DFT results

PET-OMat-S+D3(BJ) (machine-learned potential) predicts that KTlCdSnS4 (space group I222) has a heat of formation of -0.77 eV per atom.
MACE-MPA-0 (machine-learned potential) predicts that FePt7Si2 (space group I4/mmm) has a heat of formation of -0.51 eV per atom.
GGA-PBEsol predicts that RhAg3Cu4 (space group I4/mmm) has a heat of formation of 0.10 eV per atom.
SOGGA gives ZrMoS2Te2 (space group P-6m2) (remark: doubtful: it includes the strain energy of another functional's geometry) a heat of formation of -0.83 eV per atom.
HSE gives SrBa4Se4S (space group Immm) a heat of formation of -2.28 eV per atom.
WC gives Ag7Si2 (space group P-3m1) (remark: doubtful: it includes the strain energy of another functional's geometry) a heat of formation of 0.14 eV per atom.
r2SCAN+rVV10 gives MnAl6Ge2 (space group P-62m) a heat of formation of 0.01 eV per atom.
HSE gives NiAs-type TiTe (space group P63/mmc) (remark: doubtful: it includes the strain energy of another functional's geometry) a heat of formation of -0.67 eV per atom.